a-InGaZnO₄ obtained at a quenching rate of 270 K ps⁻¹, Ga atom (bonded to 4 O; 3.87 Å from the defect) at an O vacancy holding two H (charge +2; as one H on metal and a hydroxyl; the missing O was bonded to 1 In, 1 Ga and 2 Zn; nearest metals Ga at 1.8 Å, In at 2.1 Å, Zn at 2.4 Å, Zn at 2.5 Å and In at 3.5 Å) | LAK on r2SCAN geometries (remark: such values missed their lab check; a learned potential made the glass) | quadrupole coupling C_Q of ⁷¹Ga: 10.6 MHz